First-principles data

compound  symmetry  system  functional  remark  result
amorphous SiO2 bearing 4.1 fluorine atoms per square nanometer  -  surface Si atom (bonded to 3 O, and to N of the adsorbate; 1.4 Å below the adsorbate-free surface's top heavy atom) beside reacted Mo(NMe2)4 (inserted into a surface Si-O bond), adsorbate coverage of 0.69 per nm²  r2SCAN+rVV10  one small patch, and a learned potential made the glass; the surface is metastable, as it has a lower form; other products may be lower  shortest Si–O bond 1.61 angstrom; d_max(Si–O) 1.66 angstrom; Si–N bond length to the adsorbate 1.74 angstrom
non-crystalline In-Zn oxide of metal composition In:Zn = 1:1  -  O atom (neighbours Zn at 2.04 Å (which has 4 O), Zn at 2.05 Å (4 O), Zn at 2.07 Å (4 O), In at 2.07 Å (4 O); 2.31 Å from the defect) at an O vacancy (charge +2; the missing O was bonded to 2 In and 2 Zn; nearest metals In at 2.1 Å, In at 2.2 Å, Zn at 2.4 Å, Zn at 2.7 Å and Zn at 3.3 Å), 1 eV broadening, energies calibrated against the measured ZnO peak  r2SCAN with half a core hole  not checked against measurements; a learned potential made the glass  X-ray absorption cross-section σ at O K-edge peak 1 of 3 1.15 Mb; cross section at the 2nd of 3 maxima in the O K-edge NEXAFS 0.86 Mb; oxygen K-edge X-ray absorption cross section at peak 3 of 3 0.49 Mb
clean diamond C(100)(2×1), symmetric-dimer reconstruction  -  Hf atom (in C8H23HfN4; bonded to 4 N, and to C of the surface) of reacted Hf(NMe2)4 (split into C8H23HfN4 (on C) and H (on C)), adsorbate coverage of 0.99 per nm²  HSE06 ΔSCF on r2SCAN+rVV10 geometries  its lab check passed, but had no case like this; its calibration, in a metal, may not carry over; other products may be lower; less sure for a transition metal in a compound  BE(Hf 4f7/2) relative to E_vac of the surface prior to adsorption (single-line experimental calibration) 20.58 eV
gaseous Fe(OAc)2  -  name: bis(acetato)iron  binary-encounter-Bethe (BEB) theory on G0W0 levels//ωB97X-D3(BJ)  not checked against measurements  10 eV total electron ionisation (EI) cross-section 0.0276 Å²; 12 eV total electron ionisation (EI) cross-section 0.303 Å²; 15 eV total electron ionisation (EI) cross-section 1.58 Å²; 20 eV total electron ionisation (EI) cross-section 5.06 Å²; 30 eV total electron ionisation (EI) cross-section 10.8 Å²; 50 eV total electron ionisation (EI) cross-section 16.4 Å²
initially bare Mo(211), after adsorbing 6.2 N per nm²  -  0.97 nm² cell  r2SCAN+rVV10  from a provisional projection; r2SCAN+rVV10's magnetism here may be an artefact  mean ICOHP of the intact Mo–Mo back bonds before modification, for surface Mo bonded to 1 N of the added atoms -2.13 eV; back-bond strength as mean ICOHP after modification, intact Mo–Mo bonds of surface Mo bonded to 1 added N -1.86 eV
ZrN  Fm-3m, #225  (110)[1-10] shear loading, all other σij = 0  RPBE  not checked against measurements; in r2SCAN an instability sets in before the peak  engineering shear strain at peak shear stress 17.5 %
the reaction Hf(N(CH3)2)3(NH2)(Cp)* + H* → Hf(N(CH3)2)2(NH2)(Cp)* + HN(CH3)2* on Hf/N-terminated HfN(100)  -  -  harmonic transition-state theory on r2SCAN+rVV10//rev-vdW-DF2  the same calculation in rev-vdW-DF2 missed its lab check on barriers; a much lower path may exist  log₁₀(k1/s⁻¹), forward step, per site with θ = 1 for each adsorbed reactant, T = 200 °C -9.0; log₁₀(k1/s⁻¹), forward step, per site with θ = 1 for each adsorbed reactant, T = 300 °C -5.1; log₁₀(k1/s⁻¹), forward step, per site with θ = 1 for each adsorbed reactant, T = 400 °C -2.4; log10(k_rev/s⁻¹) at 300 °C, per site at unit coverages -3.3
As-terminated GaAs(001)/Al2O3 heterostructure  -  As atom (bonded to 2 Ga at 2.40 to 2.42 Å and 1 Al at 2.68 Å; 0.0 Å from the defect's centre; 0.7 Å into the GaAs from the interface) at an As dangling bond (backed by two Ga and one Al) (charge -1; 0.7 Å into the GaAs from the interface) in a stack  HSE06 ΔSCF  atoms' shifts narrowly missed their lab check; one small model of the interface  As 3d core-level shift relative to the mean binding energy inside defect-free GaAs -1.10 eV
wurtzite AlN  -  Sr on the Al site, charge +1, spin 1, about Cs symmetry, nucleus: N with 3 Al at 1.90 to 1.94 Å and 1 Sr at 2.30 Å, with the most spin, mean of 2 alike  DFT-HSE06  -  net p-electron spin within the atom's projector augmented-wave sphere 0.504 electrons
AuAl2  Fm-3m, #225  free-standing 1.7 nm thick (110) film, 8-atomic-layer-thick film  PBEsol on rescaled r2SCAN geometries  not checked against measurements  per-atom excess energy E_exc vs. bulk (0 K) 0.177 eV/atom; (E − E_bulk)/A at 0 K (A the nominal surface area) 1.34 J/m^2
Ni2Si  Pnma, #62  dissolved Ta, Δμi ≤ 0 and vacancy E_f ≥ 0 as the only bounds on the rich limits, no limits from other compounds  PBEsol on r2SCAN geometries  not checked against measurements; the whole cell distorts, so it may depend on the cell's size; this route is in doubt  equilibrium Ea for interstitial diffusion from the ground-state site, Ni-rich 5.76 eV; equilibrium Ea for interstitial diffusion from the ground-state site, Si-rich 5.34 eV
amorphous In-Ga-O (In:Ga = 1:1) containing one interstitial O2 molecule  -  mean over sites next to voids  HISS  a learned potential made the glass; not checked against measurements; only 4 of 8 sites gave a value; it may sooner change its charge at most sites; a lower hop is often missed; one hop doesn't show how mobile it is; the sites that gave a value needn't be typical  lowest single-hop migration barrier of O2 in charge state 0 2.80 eV